DFT results

- 4H-SiC (P63mc), Ta on C's site, 4H polytype, quasi-cubic (k) C site, charge +1, Ta relaxed off the site, no free-carrier scattering, 1e20 defects/cm³, averaged over directions: HSE06 (partly with r2SCAN force constants) + T-matrix and Boltzmann transport (remark: the same calculation in r2SCAN missed its lab check on dopants that give free carriers; the defect's scattering is probably a little low; from a small supercell, whose images affect the defect strongly) κL (300 K, defect IFC perturbation only) 204 W m-1 K-1